First-principles data

When Au2CuSn3 in C2/m, No. 12 is calculated with DFT (PBEsol), the shortest Cu–X distance (X in the first shell) is 2.678 Å and the maximum distance from Cu to its first-shell neighbors is 2.736 Å.